According to the study of doping limits (r²SCAN, against HSE06's band edges), tetragonal Ga2SiS (I-42d) has an n-type Fermi-level limit below E_C of 0.567 eV and a p-type doping limit above the VBM of 0.47 eV.
According to the study of doping limits (r²SCAN+rVV10, against HSE06's band edges), tetragonal BiSr2H (P4/nmm) has an n-type Fermi-level limit below E_C of -0.21 eV, a p-type doping limit above the VBM of 0.15 eV and a larger of the n-type and p-type doping limits of 0.15 eV.
At the the study of doping limits (r²SCAN+rVV10, against HSE06's band edges) level, monoclinic NiP2 shows an n-type Fermi-level limit below E_C of -1.17 eV and a p-type doping limit above the VBM of -0.75 eV.
According to the study of doping limits (r²SCAN, against HSE06's band edges), BeSiP2 (I-42d) has an n-type Fermi-level limit below E_C of -0.364 eV and a p-type doping limit above the VBM of 0.00 eV.
At the the study of doping limits (r²SCAN+rVV10, against HSE06's band edges) level, BaAu2GeSe4 (C2221) shows an n-type Fermi-level limit below E_C of 0.52 eV.
At the the study of doping limits (r²SCAN, against HSE06's band edges) level, monoclinic InMg2AgS4 (Cm) shows an n-type Fermi-level limit below E_C of 0.243 eV and a p-type doping limit above the VBM of 0.44 eV.
At the the study of doping limits (r²SCAN+rVV10, against HSE06's band edges) level, beta-NaFeO2-type GaLiSe2 shows an n-type Fermi-level limit below E_C of 0.62 eV, a p-type doping limit above the VBM of 0.39 eV and a larger of the n-type and p-type doping limits of 0.62 eV.
According to the study of doping limits (r²SCAN+rVV10, against HSE06's band edges), α-SnSe (Pnma) has an n-type Fermi-level limit below E_C of -0.04 eV, a p-type doping limit above the VBM of -0.40 eV and a lower of the n-type and p-type doping limits of -0.40 eV.
According to the study of doping limits (r²SCAN, against HSE06's band edges), orthorhombic Pt3CaO6 (Cmmm) has an n-type Fermi-level limit below E_C of -0.113 eV and a p-type doping limit above the VBM of -1.14 eV.
At the the study of doping limits (r²SCAN, against HSE06's band edges) level, BaLa2Te4 (Pnma) shows an n-type Fermi-level limit below E_C of -0.59 eV and a p-type doping limit above the VBM of 0.31 eV.
At the the study of doping limits (r²SCAN+rVV10, against HSE06's band edges) level, monoclinic Hg3TeS2 (Cc) shows an n-type Fermi-level limit below E_C of -0.84 eV, a p-type doping limit above the VBM of 0.08 eV and a lower of the n-type and p-type doping limits of -0.84 eV.
According to the study of doping limits (r²SCAN, against HSE06's band edges), hexagonal Sm4BaSi3O12Se (P6_3) has an n-type Fermi-level limit below E_C of 1.32 eV and a p-type doping limit above the VBM of 1.68 eV.